LDA run on ZnIrMg6 (I4/mmm), Pt-for-Ir substitution (PtIr), 11.1% Pt-doped finished: density of states within about 0.4 eV of the Fermi level = 0.311 states/eV per atom
PBEsol run on SnPbS2(10-10) surface (P-3m1), 8.3 Å thick film (remark: doubtful: the cells may differ in a second way, such as a distortion that only some of them made, so their differences needn't come from the stated change) finished: surface energy = 0.42 J/m2
HSE06 run on Rh3CuAl2 (P4/mmm), Ga substituting for Al, 1 in 8 finished: substitution energy = 0.80 eV
r2SCAN+rVV10 run on alpha-titanium trichloride, 2D slab, 2L finished: electron affinity = 5.12 eV